Calculated properties

Formula; Case; Functional; Remark; Result
a 5-layer stack of WSe2 in AbA BaB AcA CaC AcA stacking; sites lettered from the bottom, anions in capitals; rev-vdW-DF2; not checked against measurements; "in-plane lattice parameter a constrained to the monolayer value 3.299 angstrom; binding energy per interface between layers 22.95 meV/Å²; Δφ (electrostatic potential in vacuum, above minus below) -53.3 mV; out-of-plane polarization P_2D (positive upward) -0.472 pC/m"
stack of α-In2Se3 (fourfold side down), α-In2Se3 (fourfold side up) and α-In2Se3 (fourfold side down) (bottom to top) in AbBcA CaBbC AbBcA stacking; stacking listed bottom to top, anions in uppercase; optB86b-vdW; not checked against measurements; "in-plane lattice parameter a constrained to the monolayer value 4.047 angstrom; binding energy per interface between layers 19.29 meV/Å²; Δφ (electrostatic potential in vacuum, above minus below) -1176.9 mV; out-of-plane polarization P_2D (positive upward) -10.42 pC/m"
parallel bilayer of ZrS2 on H-MoTe2 sliding from AbA BcA to AbA CaB stacking; bottom-up stacking notation, uppercase anions, strained into a commensurate 1×1 cell; rev-vdW-DF2; not checked against measurements; lattice constant 3.585 angstrom
5-layer stack of WS2 in AbA BcB CbC BcB AbA stacking; stacking listed bottom to top, anions in uppercase; rev-vdW-DF2; not checked against measurements; "in-plane lattice parameter a constrained to the monolayer value 3.170 angstrom; binding energy per interface between layers 22.71 meV/Å²; Δφ (electrostatic potential in vacuum, above minus below) 0.0 mV; out-of-plane polarization P_2D (positive upward) 0.000 pC/m"
two-dimensional CuInP2S6 monolayer of the CuInP2S6 type; relaxed from a polar start, dipole pointing up; DFT-LDA; "not checked against measurements; another form is lower than the polar one"; "lattice constant 5.986 angstrom; thickness between the outermost atomic planes 3.32 angstrom; out-of-plane polarization P_2D (positive upward) 3.520 pC/m; electrostatic potential offset of the upper vacuum from the lower vacuum 0.397 V"
a stack of MoSe2, MoSe2 and WSe2 (bottom to top) in AbA BcB CaC stacking; sites lettered from the bottom, anions in capitals, strained to a common lattice; DFT-LDA; not checked against measurements; "lattice constant 3.247 angstrom; Δφ (electrostatic potential in vacuum, above minus below) -92.0 mV; out-of-plane polarization P_2D (positive upward) -0.815 pC/m"
a bilayer of WSSe (S-W-Se from the bottom) on MoSSe (S-Mo-Se from the bottom) sliding from AbA BaB to AbA CbC stacking; sites lettered from the bottom, anions in capitals, strained to a common lattice; rev-vdW-DF2; not checked against measurements; "lattice constant 3.231 angstrom; change in the electrostatic potential jump, upper minus lower vacuum -18.7 mV; switchable 2D polarisation (half the magnitude of the change in vertical dipole per unit area) 0.083 pC/m"
a bilayer of WSSe (Se-W-S from the bottom) on MoSe2 sliding from AbA BcB to AbA CaC stacking; sites lettered from the bottom, anions in capitals, strained to a common lattice; DFT-LDA; not checked against measurements; "lattice constant 3.216 angstrom; change in the electrostatic potential jump, upper minus lower vacuum 117.4 mV; switchable 2D polarisation (half the magnitude of the change in vertical dipole per unit area) 0.520 pC/m; activation barrier E_a for lateral sliding from the AbA CaC stacking order 19.24 meV per unit cell; interlayer slip barrier per unit area from the AbA CaC-stacked structure 2.148 meV/Å²; sliding barrier (out of AbA BcB stacking) 16.80 meV per unit cell"
antiparallel bilayer of MgCl2 on H-MoTe2 sliding from AbA BaC to AbA CbA stacking; bottom-up stacking notation, uppercase anions, strained into a commensurate 1×1 cell; optB86b-vdW; not checked against measurements; "lattice constant 3.553 angstrom; change in the electrostatic potential jump, upper minus lower vacuum 21.4 mV; switchable 2D polarisation (half the magnitude of the change in vertical dipole per unit area) 0.095 pC/m"
parallel bilayer of GaSe-type AlS on H-MoTe2 sliding from AbA BccB to AbA CaaC stacking; bottom-up stacking notation, uppercase anions, strained into a commensurate 1×1 cell; r²SCAN+rVV10; not checked against measurements; "lattice constant 3.547 angstrom; biaxial strain of the H-MoTe2 layer 0.3 %; biaxial strain of the GaSe-type AlS layer -0.28 %; change in the electrostatic potential jump, upper minus lower vacuum -3.9 mV; switchable 2D polarisation (half the magnitude of the change in vertical dipole per unit area) 0.017 pC/m; interlayer binding energy (in AbA BccB stacking) 17.23 meV/Å²"
a 5-layer stack of MoS2 in AbA BcB CbC BaB AcA stacking; sites lettered from the bottom, anions in capitals; optB86b-vdW; not checked against measurements; "in-plane lattice parameter a constrained to the monolayer value 3.161 angstrom; binding energy per interface between layers 25.26 meV/Å²; Δφ (electrostatic potential in vacuum, above minus below) -178.1 mV; out-of-plane polarization P_2D (positive upward) -1.577 pC/m"
PtSe2 on SnS2 (antiparallel heterobilayer, AbC AcB → AbC BaC sliding); bottom-up stacking notation, uppercase anions, strained into a commensurate 1×1 cell; DFT-LDA; not checked against measurements; lattice constant 3.649 angstrom
bilayer of α-In2Se3-type Ga2Se3 (fourfold side down) on α-In2Se3-type Ga2Se3 (fourfold side up) sliding from AcBbA BcCaB to AcBbA CaAbC stacking; stacking listed bottom to top, anions in uppercase; optB86b-vdW; not checked against measurements; "in-plane lattice parameter a constrained to the monolayer value 3.800 angstrom; change in the electrostatic potential jump, upper minus lower vacuum 48.6 mV; switchable 2D polarisation (half the magnitude of the change in vertical dipole per unit area) 0.215 pC/m; 2D elastic coefficient C11 for an individual layer 85.7 N/m; 2D elastic coefficient C12 for an individual layer 37.5 N/m"
antiparallel bilayer of HfS2 on GaS sliding from AbbA BaC to AbbA CbA stacking; bottom-up stacking notation, uppercase anions, strained into a commensurate 1×1 cell; optB86b-vdW; not checked against measurements; "lattice constant 3.602 angstrom; change in the electrostatic potential jump, upper minus lower vacuum -20.9 mV; switchable 2D polarisation (half the magnitude of the change in vertical dipole per unit area) 0.093 pC/m"
parallel-aligned BN homobilayer undergoing in-plane interlayer translation from Ab Bc to Ab Ca registry; biaxial strain of +1%, stacking sequence read from the bottom up, capital letters denote anions; optB86b-vdW; not checked against measurements; "lattice constant set equal to that of the correspondingly strained monolayer 2.535 angstrom; change in the electrostatic potential jump, upper minus lower vacuum -293.2 mV; switchable 2D polarisation (half the magnitude of the change in vertical dipole per unit area) 1.298 pC/m; 2D elastic coefficient C11 for an individual layer 271.1 N/m; 2D elastic coefficient C12 for an individual layer 52.4 N/m"
stack of α-In2Se3-type In2S3 (fourfold side down), α-In2Se3-type In2S3 (fourfold side down) and α-In2Se3-type In2S3 (fourfold side up) (bottom to top) in AbBcA BaAcB AcBbA stacking; stacking listed bottom to top, anions in uppercase; r²SCAN+rVV10; not checked against measurements; "in-plane lattice parameter a constrained to the monolayer value 3.868 angstrom; magnitude of the electrostatic potential step across a lone α-In2Se3-type In2S3 layer on this lattice 1.64 V"
3-layer MoSe2 slab with the stacking sequence AbA BcB CbC; stacking listed bottom to top, anions in uppercase; r²SCAN+rVV10; -; in-plane lattice parameter a constrained to the monolayer value 3.302 angstrom
antiparallel SnSe2 homobilayer switching from AbC AcB to AbC BaC stacking by interlayer sliding; under a normal load of 2 GPa, stacking sequence read from the bottom, uppercase = anion; r²SCAN+rVV10; not checked against measurements; "in-plane lattice parameter a constrained to the monolayer value 3.816 angstrom; change in the electrostatic potential jump, upper minus lower vacuum -67.5 mV; switchable 2D polarisation (half the magnitude of the change in vertical dipole per unit area) 0.299 pC/m; barrier height along the sliding path 41.09 meV per unit cell; area-normalised energy barrier to interlayer sliding 3.258 meV/Å²; τ_max for interlayer sliding 733 MPa"
a parallel bilayer of H-MoTe2 sliding from AbA BcB to AbA CaC stacking; under a vertical pressure of 1 GPa, sites lettered from the bottom, anions in capitals; rev-vdW-DF2; not checked against measurements; "in-plane lattice parameter a constrained to the monolayer value 3.523 angstrom; change in the electrostatic potential jump, upper minus lower vacuum 145.5 mV; switchable 2D polarisation (half the magnitude of the change in vertical dipole per unit area) 0.644 pC/m; 2D elastic coefficient C11 for an individual layer 88.5 N/m; 2D elastic coefficient C12 for an individual layer 19.6 N/m"
α-In2Se3-type Ga2S3 monolayer; relaxed from a polar start, fourfold metal below and sixfold above; r2SCAN meta-GGA; not checked against measurements; "lattice constant 3.608 angstrom; thickness between the outermost atomic planes 5.90 angstrom; height of the middle anion above the metals' mean 0.323 Å; out-of-plane polarization P_2D (positive upward) -13.96 pC/m; electrostatic potential offset of the upper vacuum from the lower vacuum -1.577 V"
a parallel bilayer of SnS2 sliding from AbC AbC to AbC BcA stacking; sites lettered from the bottom, anions in capitals; optB86b-vdW; not checked against measurements; in-plane lattice parameter a constrained to the monolayer value 3.669 angstrom
bilayer of H-MoSTe (Te-Mo-S from the bottom) on WSe2 sliding from AbA BcB to AbA CaC stacking; bottom-up stacking notation, uppercase anions, strained into a commensurate 1×1 cell; rev-vdW-DF2; not checked against measurements; "lattice constant 3.319 angstrom; change in the electrostatic potential jump, upper minus lower vacuum 76.2 mV; switchable 2D polarisation (half the magnitude of the change in vertical dipole per unit area) 0.337 pC/m"
antiparallel bilayer of WSi2N4 on MoSi2N4 sliding from AbBcBbA BaAcAaB to AbBcBbA CbBaBbC stacking; bottom-up stacking notation, uppercase anions, strained into a commensurate 1×1 cell; optB86b-vdW; not checked against measurements; "lattice constant 2.906 angstrom; change in the electrostatic potential jump, upper minus lower vacuum -0.3 mV; switchable 2D polarisation (half the magnitude of the change in vertical dipole per unit area) 0.001 pC/m"
a 3-layer stack of InSe in AbbA BccB CbbC stacking; sites lettered from the bottom, anions in capitals; r²SCAN+rVV10; -; in-plane lattice parameter a constrained to the monolayer value 4.005 angstrom
WS2/MoS2/WS2 trilayer with AbA BcB CbC stacking (bottom to top); bottom-up stacking notation, uppercase anions, strained into a commensurate 1×1 cell; DFT-LDA; not checked against measurements; "lattice constant 3.127 angstrom; Δφ (electrostatic potential in vacuum, above minus below) -83.6 mV; out-of-plane polarization P_2D (positive upward) -0.740 pC/m"
3-layer GaS with AbbA BccB CaaC stacking; stacking listed bottom to top, anions in uppercase; r²SCAN+rVV10; -; in-plane lattice parameter a constrained to the monolayer value 3.576 angstrom
a parallel bilayer of PtSe2 on HfSe2 sliding from AbC AbC to AbC BcA stacking; sites lettered from the bottom, anions in capitals, strained to a common lattice; rev-vdW-DF2; not checked against measurements; "lattice constant 3.723 angstrom; change in the electrostatic potential jump, upper minus lower vacuum 47.0 mV; switchable 2D polarisation (half the magnitude of the change in vertical dipole per unit area) 0.208 pC/m"
a parallel bilayer of SnS2 on ZrS2 sliding from AbC AbC to AbC BcA stacking; sites lettered from the bottom, anions in capitals, strained to a common lattice; r²SCAN+rVV10; not checked against measurements; "lattice constant 3.666 angstrom; biaxial strain Δa/a_0 of the ZrS2 sheet -0.30 %; biaxial strain Δa/a_0 of the SnS2 sheet 0.29 %; change in the electrostatic potential jump, upper minus lower vacuum -31.8 mV; switchable 2D polarisation (half the magnitude of the change in vertical dipole per unit area) 0.141 pC/m; interlayer binding energy (in AbC AbC stacking) 16.36 meV/Å²"
SnSe2 on ZrSe2 (antiparallel heterobilayer, AbC AcB → AbC BaC sliding); bottom-up stacking notation, uppercase anions, strained into a commensurate 1×1 cell; DFT-LDA; not checked against measurements; "lattice constant 3.740 angstrom; change in the electrostatic potential jump, upper minus lower vacuum -172.6 mV; switchable 2D polarisation (half the magnitude of the change in vertical dipole per unit area) 0.764 pC/m; sliding barrier (out of AbC AcB stacking) 29.16 meV per unit cell; sliding barrier per area (out of AbC AcB stacking) 2.406 meV/Å²; sliding barrier (out of AbC BaC stacking) 4.80 meV per unit cell"
antiparallel bilayer of SnS2 on GaS sliding from AbbA BaC to AbbA CbA stacking; bottom-up stacking notation, uppercase anions, strained into a commensurate 1×1 cell; rev-vdW-DF2; not checked against measurements; "lattice constant 3.635 angstrom; change in the electrostatic potential jump, upper minus lower vacuum 11.0 mV; switchable 2D polarisation (half the magnitude of the change in vertical dipole per unit area) 0.049 pC/m"